A (110)-oriented surface of tetragonal Zr2TiNi intermetallic (P4mm, No. 99) (6.5 Å slab) was studied in DFT (PBEsol), where its calculated energy gap equals 0.00 eV.
The (11-20) surface of InGa3AsSb3 (R3m) (4.3 Å film) was studied in DFT-LDA, where its calculated energy gap equals 1.19 eV.
Within r2SCAN meta-GGA, monoclinic BiGeScTe2Y3 (Pm, No. 6) is found to have a calculated energy gap of 0.00 eV.
Within HSE06 hybrid DFT, the (11-20) surface of KYO2 (P63/mmc) (8.6 Å film) is found to have a calculated energy gap of 2.99 eV.
monoclinic Al2As3Ga3PSb (C2, No. 5) was studied in HSE06 hybrid DFT, where its calculated energy gap equals 1.45 eV.
Within HSEsol+SOC, the (001) surface of Sc2IrO6 (P42/mnm) (9.3 Å film) is found to have a calculated energy gap of 0.00 eV.
A (010)-oriented surface of monoclinic Pd4CuSn intermetallic (C2/m, No. 12) (17.2 Å slab) was studied in HSE06 hybrid DFT, where its calculated energy gap equals 0.00 eV.
The (11-20) surface of CrRh3 (P-6m2) (8.0 Å film) was studied in r2SCAN meta-GGA, where its calculated energy gap equals 0.00 eV.
hexagonal Au2Ga2Sb (gold gallium antimonide) (P63/mmc, No. 194) was studied in HSE06 hybrid DFT, where its calculated energy gap equals 0.00 eV.
Mg3Zn3S5Se (Cm) was studied in HSE12, where its calculated energy gap equals 3.97 eV.
Within HSE06 hybrid DFT, hexagonal FePt2 intermetallic (P63/mmc, No. 194) is found to have a calculated energy gap of 0.00 eV.
trigonal Mg6SSe5 (P31m, No. 157) was studied in PBEsol+D3, where its calculated energy gap equals 2.64 eV.
BaPdAgZn (R3m) was studied in r2SCAN meta-GGA, where its calculated energy gap equals 0.00 eV.
hexagonal Zr2V3Ru intermetallic (P63/mmc, No. 194) was studied in HSE06 hybrid DFT, where its calculated energy gap equals 0.00 eV.
The (110) surface of VW3Cr4 (P4/mmm) (8.4 Å film) was studied in HSE06 hybrid DFT, where its calculated energy gap equals 0.00 eV.
Within LDA+U, the alpha-AgO3V (001) surface (C2/c, No. 15) (7.9 Å slab) is found to have a calculated energy gap of 1.79 eV.
Within HSE06 hybrid DFT, Y2Pd5Ge2 (P4/mmm) is found to have a calculated energy gap of 0.00 eV.
orthorhombic Zr2V3IrGa2 intermetallic (Imm2, No. 44) was studied in HSEsol, where its calculated energy gap equals 0.00 eV.
Within HSE06 hybrid DFT, the alpha-P4Ru (010) surface (P21/c, No. 14) (9.3 Å slab) is found to have a calculated energy gap of 1.08 eV. Measurements on bulk P4Ru (r, CdP4 type, P21/c) find a band gap of 0.38 eV (powder, 300 to 500 K, thermal gap, twice the resistivity activation energy, resistivity vs temperature).
Within r2SCAN+SOC, cubic Cu3Ge (copper germanide) (Pm-3m, No. 221) is found to have a calculated energy gap of 0.00 eV.
Within HSE12s, a (110)-oriented surface of cubic Ra2TlTaO6 (radium thallium tantalum oxide) (Fm-3m, No. 225) (9.0 Å slab) is found to have a calculated energy gap of 1.92 eV.
A (10-10)-oriented surface of hexagonal ZrIrP (zirconium iridium phosphide) (P-62m, No. 189) (22.1 Å slab) was studied in HSE06 hybrid DFT, where its calculated energy gap equals 0.00 eV.
The (101) surface of IrAuSn4 (P4/mmm) (11.3 Å film) was studied in HSE06 hybrid DFT, where its calculated energy gap equals 0.00 eV.
Within r2SCAN+D3(BJ), monoclinic SiTe (C2, No. 5) is found to have a calculated energy gap of 0.58 eV. In experiments on SiTe (amorphous), the optical gap is 1.24 eV (mobility edge to mobility edge transition, pump-probe reflectivity).